DFT (PBEsol) predicts that MgNbRuAl (space group F$\bar{4}$3m, No. 216) has a Poisson's ratio (Hill average) of 0.310, a longitudinal speed of sound in a polycrystal of 6.261 km/s, a transverse speed of sound in a polycrystal of 3.287 km/s and an elastic Debye temperature of 441.0 K. DFT (PBEsol) predicts that Ba$_{2}$GaSbO$_{6}$ (space group Fm$\bar{3}$m, No. 225) has a Poisson's ratio (Hill average) of 0.258, a longitudinal speed of sound in a polycrystal of 6.160 km/s, a transverse speed of sound in a polycrystal of 3.517 km/s and an elastic Debye temperature of 494.9 K. DFT (r2SCAN) predicts that half-Heusler HfNiSn (space group F-43m) has a Poisson's ratio (Hill average) of 0.242, a longitudinal speed of sound in a polycrystal of 4.906 km/s, a transverse speed of sound in a polycrystal of 2.861 km/s and an elastic Debye temperature of 356.3 K. Experiment gives HfNiSn (F-43m) a Poisson's ratio of 0.223 (half-Heusler, polycrystal, hot-pressed). MACE-MPA-0 (machine-learned potential) gives RhAg7 (space group Fm-3m) a Poisson's ratio (Hill average) of 0.344, a longitudinal speed of sound in a polycrystal of 3.753 km/s, a transverse speed of sound in a polycrystal of 1.831 km/s and an elastic Debye temperature of 236.2 K. DFT (r2SCAN) gives Mg2Sc6N (space group Fm-3m) a Poisson's ratio (Hill average) of 0.209, a longitudinal speed of sound in a polycrystal of 6.641 km/s, a transverse speed of sound in a polycrystal of 4.028 km/s and an elastic Debye temperature of 478.9 K. DFT (PBEsol) predicts that NbMnIrAl (space group F-43m) has a Poisson's ratio (Hill average) of 0.295, a longitudinal speed of sound in a polycrystal of 6.035 km/s, a transverse speed of sound in a polycrystal of 3.254 km/s and an elastic Debye temperature of 449.9 K. DFT (LDA) predicts that ScIr$_{2}$Al (space group Fm$\bar{3}$m, No. 225) (at the lattice parameters of ScIr$_{2}$Cd) has a Poisson's ratio (Hill average) of 0.255, a longitudinal speed of sound in a polycrystal of 4.624 km/s, a transverse speed of sound in a polycrystal of 2.651 km/s and an elastic Debye temperature of 349.4 K. r²SCAN+D3(BJ) gives neon (Ne) (space group Fm$\bar{3}$m, No. 225) a Poisson's ratio (Hill average) of 0.270.